Computed values

At the r2SCAN with HSE06's shift level, glassy silicon aluminum oxynitride (Al/(Si+Al) = 0.2, N/(N+O) = 0.6) (remark: a learned potential made the glass) shows a calculated E<sub>g</sub> (Tauc) of 5.07 eV and a n(633 nm) of 1.840.
According to r2SCAN with HSE06's shift, glassy Zr<sub>0.3</sub>Ta<sub>0.29</sub>Ti<sub>0.21</sub>Hf<sub>0.2</sub>O<sub>2.15</sub> (remark: a learned potential made the glass) has a calculated E<sub>g</sub> (Tauc) of 4.52 eV and a n(633 nm) of 2.175.
According to r2SCAN with HSE06's shift, glassy silicon aluminum boron calcium oxynitride (Al/(Si+Al+B+Ca) = 0.16, B/(Si+Al+B+Ca) = 0.1, Ca/(Si+Al+B+Ca) = 0.1, N/(N+O) = 0.28) (remark: a learned potential made the glass) has a calculated E<sub>g</sub> (Tauc) of 5.66 eV and a n(633 nm) of 1.698.
At the r2SCAN with HSE06's shift level, glassy silicon aluminum zirconium oxynitride (Al/(Si+Al+Zr) = 0.35, Zr/(Si+Al+Zr) = 0.08, N/(N+O) = 0.55) (remark: a learned potential made the glass) shows a calculated E<sub>g</sub> (Tauc) of 4.43 eV and a n(633 nm) of 1.921.
At the r2SCAN with HSE06's shift level, glassy Hf<sub>0.38</sub>La<sub>0.27</sub>Si<sub>0.22</sub>Ta<sub>0.13</sub>O<sub>1.93</sub> (remark: a learned potential made the glass) shows a calculated E<sub>g</sub> (Tauc) of 5.34 eV and a n(633 nm) of 1.952.
According to r2SCAN with HSE06's shift, amorphous Si61B28Li11 oxide (remark: a learned potential made the glass) has a calculated E<sub>g</sub> (Tauc) of 7.64 eV and a n(633 nm) of 1.463.
At the r2SCAN with HSE06's shift level, glassy Al<sub>0.55</sub>Lu<sub>0.26</sub>Sr<sub>0.19</sub>O<sub>1.41</sub> (remark: a learned potential made the glass) shows a calculated E<sub>g</sub> (Tauc) of 5.16 eV and a n(633 nm) of 1.743.
At the r2SCAN with HSE06's shift level, glassy S<sub>0.5</sub>As<sub>0.36</sub>Se<sub>0.14</sub> (remark: a learned potential made the glass; this method failed a lab check: Tauc gap, between like materials) shows a calculated E<sub>g</sub> (Tauc) of 1.90 eV.
At the r2SCAN with HSE06's shift level, glassy Ge<sub>0.8</sub>Hf<sub>0.2</sub>O<sub>x</sub> (remark: a learned potential made the glass) shows a calculated E<sub>g</sub> (Tauc) of 4.83 eV and a n(633 nm) of 1.729.
At the r2SCAN with HSE06's shift level, amorphous Zr65Al27Ge8 oxide (remark: a learned potential made the glass) shows a calculated E<sub>g</sub> (Tauc) of 5.17 eV and a n(633 nm) of 2.054.
At the r2SCAN with HSE06's shift level, amorphous Si56Mg44 oxide (remark: a learned potential made the glass) shows a calculated E<sub>g</sub> (Tauc) of 5.90 eV and a n(633 nm) of 1.585.
According to r2SCAN with HSE06's shift, glassy Se<sub>0.58</sub>As<sub>0.23</sub>Ge<sub>0.19</sub> (remark: a learned potential made the glass; this method failed a lab check: Tauc gap, between like materials) has a calculated E<sub>g</sub> (Tauc) of 1.59 eV.
According to r2SCAN with HSE06's shift, glassy Sb<sub>0.49</sub>Te<sub>0.32</sub>S<sub>0.19</sub> (remark: a learned potential made the glass; this method failed a lab check: Tauc gap, between like materials) has a calculated E<sub>g</sub> (Tauc) of 0.658 eV.
At the r2SCAN with HSE06's shift level, amorphous Nb40Ta37Ti23 oxide (remark: a learned potential made the glass) shows a calculated E<sub>g</sub> (Tauc) of 4.21 eV and a n(633 nm) of 2.191.
At the r2SCAN with HSE06's shift level, glassy Hf<sub>0.65</sub>Ba<sub>0.35</sub>O<sub>1.65</sub> (remark: a learned potential made the glass) shows a calculated E<sub>g</sub> (Tauc) of 5.34 eV and a n(633 nm) of 1.963.
According to r2SCAN with HSE06's shift, glassy La<sub>0.82</sub>Hf<sub>0.18</sub>O<sub>1.59</sub> (remark: a learned potential made the glass) has a calculated E<sub>g</sub> (Tauc) of 5.04 eV and a n(633 nm) of 2.077.